Computed values

At the MACE-MPA-0 (machine-learned potential) level, cubic MgZnAl4S8 (F-43m) shows a longitudinal speed of sound in a polycrystal of 7.089 km/s, a transverse speed of sound in a polycrystal of 3.751 km/s and an elastic Debye temperature of 469.9 K.
At the DFT (PBE) level, Na2LiClBr2 (P3m1) (-2% biaxial strain in the (0001) plane) shows a volume of 23 Å³ per atom.
At the DFT-LDA level, Co4PtGe (P-6m2) shows a density of states within about 0.2 eV of the Fermi level of 1.308 states/eV per atom, a spin polarisation near the Fermi level of -48.80 % and a largest spin moment on one atom of 1.465 μB.
At the rev-vdW-DF2 level, tetragonal ZnSnO2 (P4mm) shows a formation energy of -1.3 eV per atom.